Simulation summary

| Crystal | Space group | Case | Method | Ionization energy [eV] | observed |
|---|---|---|---|---|---|
| Ag2RhF5 | No. 63 | (010) slab, top layer 2 F, then 2 Ag, from the bulk band edges | r²SCAN | 6.98 | - |
| SrTi(PO4)2 | No. 15 | (20-1) slab, top layer half a layer of SrO2, then 2 O, from the bulk band edges | HSE06 | 8.94 | - |
| ScGa7N8 | No. 8 | (001) slab, top layer Ga2N2, then ScGaN2, from the bulk band edges | HSE06 | 6.81 | - |
| Gd(NO3)(OH)2 | P21 | (10-1) surface, ending in half a plane of O over N (out of NO), O (out of GdO), O, Gd (out of GdO), O (out of NO), H, H, half a plane of O and 2 O, from the bulk band edges | HSE06 | 9.43 | - |
| Pb3SnTe4 | Pmn21 | (010) surface, ending in 2 Te over 2 Pb, from the bulk band edges | r²SCAN+rVV10 | 4.50 | - |
| La2MgO4 | Cmce | (010) surface, ending in O over La, from the bulk band edges | HSE06 | 5.15 | - |
| Rb3BAs2 | No. 15 | (110) slab, top layer RbAs, then Rb, from the bulk band edges | r²SCAN+rVV10 | 3.02 | - |
| Sr3CaO4 | No. 65 | (201) slab, top layer Sr3CaO4, then Sr3CaO4, from the bulk band edges | r²SCAN | 4.01 | - |
| lithium tetrachlorogallate | No. 14 | (010) slab, top layer Li, then Cl, from the bulk band edges | r²SCAN | 8.28 | - |
| CaTe2O5 | P21/c | (100) surface, ending in O over Te, from the bulk band edges | HSE06 | 7.60 | - |
| lead titanate | No. 13 | (110) slab, top layer O, then PbTi, from the bulk band edges | HSE06 | 6.78 | PbTiO3 (P4mm): ionisation energy 6.9 eV (valence band maximum relative to vacuum) |
| Cu2MgSiTeSe3 | No. 8 | (001) slab, top layer half a layer of Cu, then 2 Se, from the bulk band edges | r²SCAN | 4.79 | - |
| Ag2In2TeS3 | No. 5 | (001) slab, top layer S, then In, from the bulk band edges | HSE06 | 6.35 | - |
| Mg3WN4 | No. 31 | (110) slab, top layer Mg, then N and Mg, from the bulk band edges | HSE06 | 5.39 | - |
| clinopyroxene magnesium metagermanate | No. 15 | (010) slab, top layer 2 O, then Mg, from the bulk band edges | r²SCAN | 7.07 | - |
| Sc3MoO6 | No. 148 | (11-20) slab, top layer O, then 2 Sc, from the bulk band edges | r²SCAN+U | 5.24 | - |
| X2-Y2SiO5 | C2/c | (110) surface, ending in SiO2 over O, from the bulk band edges | HSE06 | 7.76 | - |
| double perovskite Ca2NiWO6 | - | (001) slab, top layer half a layer of Ca2O2, then 2 O, from the bulk band edges | r²SCAN+U | 4.43 | - |
| IrV3O9 | No. 15 | (001) slab, top layer half a layer of IrO, then O, from the bulk band edges | r²SCAN+U | 6.33 | - |
| ScAl2F9 | No. 164 | (10-10) slab, top layer half a layer of F, then AlF, 2 F and ScF, from the bulk band edges | HSE06 | 12.53 | - |
| C6H6CdN10O2S | No. 2 | (010) slab, top layer H, then half a layer of H and O, from the bulk band edges | HSE06 | 6.05 | - |
| Sr3MoN4 | No. 15 | (100) slab, top layer N, then N and Sr, from the bulk band edges | r²SCAN | 4.45 | - |
| V2SiO4 | No. 227 | (110) slab, top layer half a layer of V, then O, from the bulk band edges | HSE06 | 4.79 | - |
| BaNi(SO4)2 | No. 12 | (100) slab, top layer O, then O, from the bulk band edges | r²SCAN+U | 8.07 | - |
| Bi2RuO6 | No. 12 | (001) slab, top layer Bi, then O, from the bulk band edges | HSE06 | 5.58 | - |
| NaBC6H3F5 | P21 | (001) surface, ending in F over F and C, from the bulk band edges | HSE06 | 7.47 | - |
| SrGaH5 | No. 62 | (001) slab, top layer H (out of GaH3), then GaH2 (out of GaH3) and 2 H, from the bulk band edges | r²SCAN | 6.35 | - |
| WSi2O6 | No. 15 | (110) slab, top layer O, then WO, from the bulk band edges | r²SCAN+U | 5.44 | - |
| ferroelectric tin thiohypodiphosphate | - | (011) slab, top layer half a layer of Sn, then S, from the bulk band edges | HSE06 | 5.75 | - |
| AgPdF6 | No. 2 | (01-1) slab, top layer F, then F and F, from the bulk band edges | r²SCAN | 8.65 | - |
| Sr2Ti6O13 | No. 12 | (100) slab, top layer Sr, then O, from the bulk band edges | r²SCAN+U | 3.34 | - |
| Zn3P2S8 | No. 118 | (001) slab, top layer half a layer of Zn, then Zn and 2 S, from the bulk band edges | HSE06 | 7.35 | - |